| Formula | Symmetry | Theory | Volume per atom [Å³/atom] |
|---|---|---|---|
| IrYO4 | Pc, no. 7 | r²SCAN | 12.4 |
| PtTa4C3 | P63/mmc, no. 194 | PBEsol | 12.5 |
| Ni16O17H2 | P-3m1, no. 164 | r²SCAN+U+rVV10 | 8.8 |
| AlSbSiO6 | Pna21, no. 33 | r²SCAN+rVV10 | 10.3 |
| In3Y2N5 | R3m, no. 160 | r²SCAN | 15.6 |
| PtSi2As4 | R-3m, no. 166 | r²SCAN+rVV10 | 21.6 |
| GaSc2N3 | Imm2, no. 44 | r²SCAN | 11.6 |
| Fe16Nb15Sb16 | I-43m, no. 217 | PBEsol | 17.3 |
| In5CuSr | P4/nmm, no. 129 | r²SCAN | 25.5 |
| Cu4MnC2S2 | P-1, no. 2 | r²SCAN+rVV10 | 14.4 |
| NiLa2O5 | P21/c, no. 14 | r²SCAN | 12.4 |
| BiCrMg2 | Cmcm, no. 63 | r²SCAN+rVV10 | 21.7 |
| Fe8Mn4Y | Fmm2, no. 42 | r²SCAN | 13.8 |
| Ta3Bi5 | P-3m1 | r²SCAN+rVV10 | 28.8 |
| Ni2MnYAs2 | P-3m1, no. 164 | r²SCAN | 15.7 |
| WVO5 | P4/n, no. 85 | r²SCAN+U+rVV10 | 12.9 |